Simulation summary

Calculations on tetragonal PbZnSe₂ (#122) with WC yield an average volume per atom of 25.9 Å^3/atom. Calculations on BaSrSnS4 (I4mm) with SevenNet-l3i5 (machine-learned potential) (remark: without LO-TO splitting) yield a maximum zone-center phonon frequency (no LO-TO splitting) of 317 cm-1. With PET-OMat-S+D3(BJ) (machine-learned potential), we obtain for trigonal BaFeSeO₆ (#149) a compression modulus of 95 GPa. Calculations on tetragonal Ti₂WGe₂ (#127) with GGA-PBEsol yield an average volume per atom of 15.2 Å^3/atom. With GGA-PBEsol, we obtain for delafossite LaCuO₂ (remark: doubtful) a hole effective mass m_h* harmonically averaged over directions of 1.940 m0. Calculations on rhombohedral SbAl₄PAs₄ (#160) with LDA yield a formation enthalpy of -0.28 eV per atom. Calculations on tetragonal Bi₂MnAlO₆ (#123) with vdW-DF2 yield a net magnetic moment μ of 0.38 μ_B/atom. With HSE, we obtain for tetragonal GeSiO₄ (#109) (+3% biaxial strain in the (001) plane, other dimensions held) a calculated direct gap E_g,dir of 4.647 eV. With GGA-PBEsol, we obtain for tetragonal Ru₂PtNiAl₄ (#99) an average volume per atom of 13.1 Å^3/atom. Calculations on tetragonal strontium orthosilicate (Sr₂SiO₄) (#139) with DD-RSH-CAM yield a calculated VBM–CBM gap of 7.40 eV. Calculations on orthorhombic MgZnHfO₄ (#74) with evGW@r²SCAN yield a calculated VBM–CBM gap of 6.22 eV. With r²SCAN, we obtain for orthorhombic SrCu₂O₃ (#59) (+0.8% biaxial strain in the (010) plane) a mean density of states in a window of roughly ±0.4 eV centred on E_F of 0.294 states/eV per atom. With HSE, we obtain for tetragonal Y₂SiCrO₈ (#82) (on the lattice of Y2SiMoO8) a mean NN distance of 1.770 Å and an average Cr-site bond length (4 nearest neighbors) of 1.638 Å. With r²SCAN, we obtain for orthorhombic TiNb₆In (#38) a mean density of states in a window of roughly ±0.2 eV centred on E_F of 0.904 states/eV per atom. Calculations on triclinic C₆H₁₂N₂O₈ (#2) (at 2 GPa) with HSE06+BSE yield an E_B of the lowest-lying direct exciton of 3.312 eV. With PET-OMat-S (machine-learned potential), we obtain for FeCo2Ga4 (I4/mmm) (-1.2% biaxial strain in the (001) plane) an energy difference ΔE with respect to the unstrained lattice of 2.238 meV atom⁻¹ and a mean biaxial stress (tension positive) of -2.187 GPa. With GGA-PBEsol, we obtain for orthorhombic MgCd₂Hg₂Te₅ (#44) a calculated VBM–CBM gap of 0.29 eV. With HSE, we obtain for orthorhombic Ir₂Rh₄Al₃Ga₃ (#47) (+0.8% uniaxial strain along [100]) a calculated VBM–CBM gap of 0.00 eV. Calculations on monoclinic Pb₂Sn₂MgCdS₆ (#5) with PET-OMAD-S (machine-learned potential) yield a formation enthalpy of -0.65 eV per atom. Calculations on hexagonal CaGaAsO (#186) with r²SCAN+D4 yield a softest optical mode frequency at q = 0 (negative if unstable) of 59.42 cm-1, a ⟨ε_∞⟩ of 6.891 and a static refractive index n(0) averaged over directions of 2.625. Calculations on CoNi3Sn2 (P-3m1) (-2.4% biaxial strain in the (0001) plane) with r²SCAN yield an average volume per atom of 13.0 Å^3/atom. With r²SCAN, we obtain for orthorhombic In₄P₂AsSb (#25) an isotropic shear modulus μ (Hill approximation) of 29.33 GPa, a VRH Young's modulus of 75.36 GPa, a Hill-averaged Poisson ratio of 0.285, a Vickers hardness predicted by an empirical model of 4.429 GPa and a longitudinal wave speed c_L in a polycrystal of 4.323 km/s. With GGA-PBEsol, we obtain for Ti3PbO (Pm-3m) (on the lattice of Ti3SnO) a mean NN distance of 2.251 Å and an average Pb-site bond length (12 nearest neighbors) of 2.939 Å. With r²SCAN, we obtain for BaMgTe2 (P4/mmm) a second-order elastic constant C33 of 79.21 GPa, a second-order elastic constant C44 of 13.54 GPa, a Hill-averaged Poisson ratio of 0.264, a longitudinal wave speed c_L in a polycrystal of 3.629 km/s, a polycrystalline shear wave velocity of 2.056 km/s and a Debye temperature (elastic) of 204.8 K.